Computed values

| crystal | symmetry | method | remark | mixing enthalpy with respect to I-4 Cu2GaBSe4 and I-4 Cu2GaBTe4 [meV per atom] |
|---|---|---|---|---|
| triclinic Cu2GaBTeSe3 | P1, triclinic | SCAN | doubtful: it includes the strain energy of another functional's geometry | 15.81 |